Within DFT-PBEsol, the band of the O-H stretch of weakly hydrogen-bonded OH bonded to Si (the lower in wavenumber of 2 such; 2 modes per cell) at the reacting site before the step O-H* + SiMe2(NMe2)2 → O-SiMe(NMe2)2* + CH4 on OH-terminated α-cristobalite SiO2(101) with 4.9 single Si-OH groups per nm² (1.6 nm² surface cell) (remark: not checked against measurements) is found to have an infrared intensity (per cell, field normal to the surface) of 28 km/mol.